First-principles data

Q: What does PBE give for O6 Ta1 Te1 Y1 (P21)?
A: The magnetic moment is 0.00 Bohr magnetons per atom.

Q: What does r2SCAN+U give for CoMn(SeO3)2 (P21/c)?
A: The V/N is 11.9 Å^3/atom.